DFT results

Compound; Space group; System; Functional; Remark; Result; experiment
ordered NbS1.5Se0.5; P3m1; at 1.5 gigapascals; PBE+D3(BJ); -; density of states within about 0.2 eV of the Fermi energy 0.872 states/eV per atom; -
Bi2Sb4Te9; P-3m1; -; HSE06; -; computed minimum direct band gap 0.474 eV; -
PdGe2; I4/mcm; -; r2SCAN; -; density of states within about 0.2 eV of the Fermi energy 0.379 states/eV per atom; -
Bi2AsTe3; P-3m1; -; PBEsol; -; average volume per atom 30 Å³ per atom; -
yttrium monochloride; Pm-3m; -; r2SCAN+D3(BJ); -; average volume per atom 20 Å³ per atom; -
niobium(IV) sulfide; -; atomically thin sheet; AM05; -; formation energy per atom -1.1 eV/atom; -
B2CS; R3m; (11-20) plane strained biaxially by +1.2%; PBEsol; -; average volume per atom 9 Å³ per atom; -
Ba3ZrNb2O9; P4/mmm; -; MACE-MPA-0 (machine-learned potential); -; "C44 61.86 GPa; νH 0.289; polycrystalline longitudinal elastic wave velocity vl 6.372 km s⁻¹; polycrystalline transverse sound velocity 3.471 km s⁻¹; elastic Debye temperature θD 470.7 K"; -
B1 silver monochloride; -; -; PBE+SOC; -; formation energy per atom -0.5 eV/atom; formation enthalpy = -127 kJ/mol, or -0.6581 eV/atom (cubic, 298 K)
La2NiSiSe6; P4/mmm; at 5 gigapascals; PBE; -; density of states within about 0.2 eV of the Fermi energy 0.377 states/eV per atom; -
Ni9Ga3C; P4/mmm; -; PET-OMat-S (machine-learned potential); -; "isotropic shear modulus μ (Hill approximation) 71.66 GPa; VRH Young's modulus 190.0 GPa; C11 308.7 GPa; C12 109.1 GPa; C13 147.1 GPa; C33 221.9 GPa"; -
CdSnO2; Pm; -; MACE-MPA-0 (machine-learned potential); doubtful: it includes the strain energy of another functional's geometry; formation energy per atom -1.2 eV/atom; -
Na3BiSe3; P2_13; -; PET-OMAD-S (machine-learned potential); -; bulk modulus 22 GPa; -
SrCuZnGe2; I-4m2; +1.5% biaxial strain in the (001) plane; PBE; -; "density of states within about 0.2 eV of the Fermi energy 0.264 states/eV per atom; elastic strain energy 3.358 meV/atom; ⟨σ∥⟩ (tension positive) 1.662 GPa"; -
bismuth(III) iodide; -; atomically thin sheet; r2SCAN; -; ionization potential 6.8 eV; -
ordered Mg0.25Cd0.5Zn0.25O; Pm; (001) in-plane biaxial strain of +3.6%, no out-of-plane cell relaxation; PBEsol; -; computed minimum direct band gap 0.452 eV; -